r²SCAN predicts that a nearest-neighbor N_i–F_O pair in monoclinic HfO2 (space group No. 14) (O site (3 × Hf, 2.04–2.14 Å), q = 0) (remark: such values missed their lab check, which had only other elements) has a defect-induced change in the 4f binding energy of one hafnium atom 1.6 Å from the center of the defect (initial-state model, relative to the perfect crystal) of -0.04 eV, an initial-state ΔBE(Hf 4f) w.r.t. perfect crystal (one atom at r = 2.7 Å from defect center, 3rd highest value of 3 site types at this r) of -0.43 eV, an initial-state Hf 4f core-level binding energy shift relative to the pristine crystal for an atom 2.7 Å from the defect center (2nd highest value among 3 inequivalent site types at that distance) of -0.16 eV, a Hf 4f binding energy shift from the defect-free crystal in the initial-state approximation, for one atom 2.7 Å from the defect centre (highest value of 3 site types at this distance) of 0.47 eV and a defect-induced change in the 4f binding energy of one hafnium atom 3.6 Å from the center of the defect (initial-state model, relative to the perfect crystal) of 0.21 eV.
r²SCAN predicts that V_O in HfZrO4 (space group No. 7) (-2 charge state, polar o-phase, Hf and Zr ordered on alternate (001) planes, O site with O–Hf = 2.13–2.25 Å (×2) and O–Zr = 2.13–2.26 Å (×2)) (remark: such values missed their lab check, which had only other elements; the frozen core may make Hf's shifts 10 to 20% too large) has a defect-induced change in the 4f binding energy of one hafnium atom 2.1 Å from the center of the defect (initial-state model, relative to the perfect crystal) of -1.01 eV and a defect-induced change in the 4f binding energy of one hafnium atom 2.2 Å from the center of the defect (initial-state model, relative to the perfect crystal) of -0.73 eV.